Simulation summary

Task: estimate the DFT-HSE06 result for a selenium–hydrogen defect pair (Se<sub>As</sub>–H<sub>i</sub>) in GaAs (charge +1, spin 1/2, about C3v symmetry, nucleus: Se with 1 H at 1.76 Å and 3 Ga at 2.52 to 2.53 Å, part of the defect and with the most spin) (remark: this charge is never the stable one; the isotropic part lacks core polarization; in a test radical the isotropic part was over 25% off the all-electron value).
Answer: ⁷⁷Se A-tensor principal component of least magnitude 117 MHz, intermediate-magnitude principal value of the ⁷⁷Se hyperfine tensor 117 MHz and principal value of A(⁷⁷Se) with the largest magnitude 726 MHz